Computed values

At the r2SCAN level, a disordered solid solution of W$_{0.762}$Mo$_{0.238}$Si$_2$ (#139) shows an alloy formation energy relative to the end members of -0.7 meV/atom, an interaction parameter of mixing Ω$_{mix}$ of -0.012 eV per shared site, a calculated density of 9.05 g/cm^3 and a V/V$_{Vegard}$ − 1 of 0.0 %.
According to r2SCAN, a random alloy of Cr2.25Fe0.75C (Pnma) has an alloy formation energy relative to the end members of 25.1 meV/atom, an interaction parameter of mixing Ω$_{mix}$ of 0.179 eV per shared site, a net spin magnetization of 0.33 μB per atom, a calculated density of 7.29 g/cm^3 and a V/V$_{Vegard}$ − 1 of 0.2 %.
According to r2SCAN, a disordered solid solution of Cu$_{0.467}$Pd$_{0.533}$RhO$_2$ (#166) has an alloy formation energy relative to the end members of 18.5 meV/atom, an interaction parameter of mixing Ω$_{mix}$ of 0.297 eV per shared site, a calculated density of 7.72 g/cm^3 and a V/V$_{Vegard}$ − 1 of 0.2 %.
According to r2SCAN+U+rVV10, a disordered solid solution of VMo$_{0.5}$P$_{0.5}$O$_5$ (#85) has an alloy formation energy relative to the end members of 23.1 meV/atom, an interaction parameter of mixing Ω$_{mix}$ of 0.648 eV per shared site, a calculated density of 3.89 g/cm^3 and a V/V$_{Vegard}$ − 1 of 0.5 %.
According to r2SCAN, a random alloy of Ga1.958Lu0.042O3 (C2/m) has an alloy formation energy relative to the end members of 3.6 meV/atom, an interaction parameter of mixing Ω$_{mix}$ of 0.437 eV per shared site, a calculated density of 6.01 g/cm^3 and a V/V$_{Vegard}$ − 1 of 0.3 %.
At the r2SCAN level, a disordered solid solution of Zr$_5$Ge$_{1.5}$Ir$_{1.5}$ (#193) shows an alloy formation energy relative to the end members of 61.7 meV/atom, an interaction parameter of mixing Ω$_{mix}$ of 0.658 eV per shared site, a net spin magnetization of 0.00 μB per atom, a calculated density of 8.93 g/cm^3 and a V/V$_{Vegard}$ − 1 of 1.4 %.
At the r2SCAN level, a disordered solid solution of Nb$_5$Se$_2$Sb$_2$ (#87) shows an alloy formation energy relative to the end members of 8.4 meV/atom, an interaction parameter of mixing Ω$_{mix}$ of 0.076 eV per shared site, a calculated density of 7.87 g/cm^3 and a V/V$_{Vegard}$ − 1 of 0.6 %.
According to r2SCAN+rVV10, a random alloy of CuAlTeSe (I-42d) has an alloy formation energy relative to the end members of 20.6 meV/atom, an interaction parameter of mixing Ω$_{mix}$ of 0.165 eV per shared site, a calculated density of 5.12 g/cm^3 and a V/V$_{Vegard}$ − 1 of 0.0 %.
At the r2SCAN level, a disordered solid solution of MgSi$_{0.125}$Ge$_{0.875}$P$_2$ (#122) shows an alloy formation energy relative to the end members of 0.4 meV/atom, an interaction parameter of mixing Ω$_{mix}$ of 0.013 eV per shared site, a calculated density of 2.91 g/cm^3 and a V/V$_{Vegard}$ − 1 of 0.0 %.
At the r2SCAN level, a disordered solid solution of Ti$_{1.476}$Hf$_{0.524}$Cu (#139) shows an alloy formation energy relative to the end members of 18.7 meV/atom, an interaction parameter of mixing Ω$_{mix}$ of 0.145 eV per shared site, a calculated density of 7.83 g/cm^3 and a V/V$_{Vegard}$ − 1 of 0.4 %.
According to r2SCAN, a disordered solid solution of ScRu$_{1.5}$Mn$_{0.5}$ (#194) has an alloy formation energy relative to the end members of -69.0 meV/atom, an interaction parameter of mixing Ω$_{mix}$ of -0.552 eV per shared site, a calculated density of 7.69 g/cm^3 and a V/V$_{Vegard}$ − 1 of -1.0 %.
At the r2SCAN+rVV10 level, a disordered solid solution of MoS$_{1.879}$Te$_{0.121}$ (#160) shows an alloy formation energy relative to the end members of 7.5 meV/atom, an interaction parameter of mixing Ω$_{mix}$ of 0.198 eV per shared site, a calculated density of 5.10 g/cm^3 and a V/V$_{Vegard}$ − 1 of 1.0 %.
According to r2SCAN, a disordered solid solution of Cu$_2$Cd$_{0.25}$Zn$_{0.75}$GeS$_4$ (#31) has an alloy formation energy relative to the end members of 2.5 meV/atom, an interaction parameter of mixing Ω$_{mix}$ of 0.106 eV per shared site, a calculated density of 4.46 g/cm^3 and a V/V$_{Vegard}$ − 1 of 0.0 %.
At the r2SCAN level, a disordered solid solution of Ti$_{0.5}$Cr$_{0.5}$Rh$_3$ (#221) shows an alloy formation energy relative to the end members of 15.2 meV/atom, an interaction parameter of mixing Ω$_{mix}$ of 0.243 eV per shared site, a net spin magnetization of 0.00 μB per atom, a calculated density of 10.81 g/cm^3 and a V/V$_{Vegard}$ − 1 of 0.2 %.
According to r2SCAN, a disordered solid solution of Mg$_2$Ge$_{0.486}$Si$_{0.514}$ (#225) has an alloy formation energy relative to the end members of 0.0 meV/atom, an interaction parameter of mixing Ω$_{mix}$ of 0.000 eV per shared site, a calculated density of 2.55 g/cm^3 and a V/V$_{Vegard}$ − 1 of 0.0 %.
At the r2SCAN+U level, a disordered solid solution of CaV$_{0.5}$Mn$_{0.5}$O$_3$ (#62) shows an alloy formation energy relative to the end members of -11.1 meV/atom, an interaction parameter of mixing Ω$_{mix}$ of -0.222 eV per shared site, a calculated density of 4.35 g/cm^3 and a V/V$_{Vegard}$ − 1 of 2.3 %.
At the r2SCAN level, a disordered solid solution of Mg$_{0.75}$Zn$_{0.25}$SiN$_2$ (#33) shows an alloy formation energy relative to the end members of -0.7 meV/atom, an interaction parameter of mixing Ω$_{mix}$ of -0.015 eV per shared site, a calculated density of 3.58 g/cm^3 and a V/V$_{Vegard}$ − 1 of 0.0 %.
According to r2SCAN, a disordered solid solution of Y$_{2.167}$Sc$_{3.833}$WO$_{12}$ (#148) has an alloy formation energy relative to the end members of 14.0 meV/atom, an interaction parameter of mixing Ω$_{mix}$ of 0.193 eV per shared site, a calculated density of 5.33 g/cm^3 and a V/V$_{Vegard}$ − 1 of 0.5 %.
According to r2SCAN, a disordered solid solution of SrHf$_{0.25}$Sn$_{0.75}$O$_3$ (#140) (remark: The cell didn't keep the structure that is given, since the atoms of one kind of site moved 0.32 Å together, so its values are those of a distorted form) has an alloy formation energy relative to the end members of -9.1 meV/atom, an interaction parameter of mixing Ω$_{mix}$ of -0.243 eV per shared site, a calculated density of 6.69 g/cm^3 and a V/V$_{Vegard}$ − 1 of 0.1 %.
At the r2SCAN+U level, a random alloy of YTi0.25V0.75O3 (Pnma) shows an alloy formation energy relative to the end members of -6.8 meV/atom, an interaction parameter of mixing Ω$_{mix}$ of -0.182 eV per shared site, a net spin magnetization of 0.35 μB per atom, a calculated density of 5.47 g/cm^3 and a V/V$_{Vegard}$ − 1 of 0.0 %.
At the r2SCAN level, a disordered solid solution of Zr$_{0.95}$Ce$_{0.05}$O$_2$ (#14) shows an alloy formation energy relative to the end members of 12.8 meV/atom, an interaction parameter of mixing Ω$_{mix}$ of 0.807 eV per shared site, a calculated density of 5.82 g/cm^3 and a V/V$_{Vegard}$ − 1 of 0.5 %.
According to r2SCAN+U, a disordered solid solution of V$_{0.25}$Ru$_{0.75}$O$_2$ (#136) has an alloy formation energy relative to the end members of 14.4 meV/atom, an interaction parameter of mixing Ω$_{mix}$ of 0.230 eV per shared site, a calculated density of 6.43 g/cm^3 and a V/V$_{Vegard}$ − 1 of 0.4 %.
At the r2SCAN+rVV10 level, a disordered solid solution of GeS$_{0.25}$Se$_{0.75}$ (#62) shows an alloy formation energy relative to the end members of 3.4 meV/atom, an interaction parameter of mixing Ω$_{mix}$ of 0.036 eV per shared site, a calculated density of 5.03 g/cm^3 and a V/V$_{Vegard}$ − 1 of 0.4 %.
According to r2SCAN, a disordered solid solution of BaY$_{0.5}$La$_{1.5}$PdO$_5$ (#127) has an alloy formation energy relative to the end members of 8.6 meV/atom, an interaction parameter of mixing Ω$_{mix}$ of 0.207 eV per shared site, a calculated density of 6.99 g/cm^3 and a V/V$_{Vegard}$ − 1 of 0.2 %.
At the r2SCAN+rVV10 level, a random alloy of Cu2CdSnTe3.6S0.4 (I-42m) shows an alloy formation energy relative to the end members of 11.1 meV/atom, an interaction parameter of mixing Ω$_{mix}$ of 0.246 eV per shared site, a calculated density of 6.00 g/cm^3 and a V/V$_{Vegard}$ − 1 of -0.1 %.
According to r2SCAN, a disordered solid solution of Y$_{1.25}$Lu$_{3.75}$Ge$_3$ (#193) has an alloy formation energy relative to the end members of 5.7 meV/atom, an interaction parameter of mixing Ω$_{mix}$ of 0.049 eV per shared site, a calculated density of 8.75 g/cm^3 and a V/V$_{Vegard}$ − 1 of 0.1 %.
At the r2SCAN+rVV10 level, a disordered solid solution of Bi$_{1.467}$As$_{0.533}$Te$_3$ (#166) shows an alloy formation energy relative to the end members of 11.8 meV/atom, an interaction parameter of mixing Ω$_{mix}$ of 0.151 eV per shared site, a calculated density of 7.20 g/cm^3 and a V/V$_{Vegard}$ − 1 of 1.3 %.
At the r2SCAN level, a random alloy of Pt2Al0.75In2.25 (P-3m1) shows an alloy formation energy relative to the end members of 34.1 meV/atom, an interaction parameter of mixing Ω$_{mix}$ of 0.303 eV per shared site, a calculated density of 11.59 g/cm^3 and a V/V$_{Vegard}$ − 1 of 0.8 %.
At the r2SCAN level, a disordered solid solution of FeCo$_{0.233}$Si$_{0.767}$ (#221) shows an alloy formation energy relative to the end members of 104.5 meV/atom, an interaction parameter of mixing Ω$_{mix}$ of 1.168 eV per shared site, a net spin magnetization of 0.57 μB per atom, a calculated density of 7.24 g/cm^3 and a V/V$_{Vegard}$ − 1 of 0.2 %.
According to r2SCAN+U, a random alloy of La0.875Y0.125VO3 (P21/c) has an alloy formation energy relative to the end members of 7.6 meV/atom, an interaction parameter of mixing Ω$_{mix}$ of 0.349 eV per shared site, a net spin magnetization of 0.00 μB per atom, a calculated density of 6.37 g/cm^3 and a V/V$_{Vegard}$ − 1 of 0.3 %.
According to r2SCAN+rVV10, a disordered solid solution of Sb$_{1.25}$Cr$_{0.75}$S$_3$ (#1) (remark: The cell didn't keep the structure that is given, since its atoms moved up to 1.1 Å from their sites, so its values are those of a distorted form) has an alloy formation energy relative to the end members of 37.8 meV/atom, an interaction parameter of mixing Ω$_{mix}$ of 0.403 eV per shared site, a net spin magnetization of 0.45 μB per atom, a calculated density of 4.30 g/cm^3 and a V/V$_{Vegard}$ − 1 of -1.7 %.
According to r2SCAN, a random alloy of Ge0.5Sn0.5 (Fd-3m) has an alloy formation energy relative to the end members of 54.0 meV/atom, an interaction parameter of mixing Ω$_{mix}$ of 0.216 eV per shared site, a calculated density of 5.53 g/cm^3 and a V/V$_{Vegard}$ − 1 of 0.3 %.